Calculated properties

Within HSE06, O-site C near the a-HfO₂/a-In₃GaZn₂O₈ interface (0.5 Å into the a-In₃GaZn₂O₈ from interface 1) (remark: one site in one model; one charge is only metastable; the glass itself may hold the carrier; this method missed its lab check) is found to have an E(-1/-2) − EV, with EV of amorphous In₃GaZn₂O₈ of 2.85 eV.
interstitial O near the interface of amorphous Al2O3 on amorphous In3GaZn2O8 (2.2 Å into the amorphous Al2O3 from interface 1, bonded to 1 Al + 1 In + 1 O at charge +2, bonded to 2 Al + 1 In at charge -2) was studied in TASK (remark: one site in one model; one charge is only metastable; the same calculation in HSE06 missed its lab check), where its E(+2/+1) − EV, with EV of amorphous In₃GaZn₂O₈ equals -1.44 eV.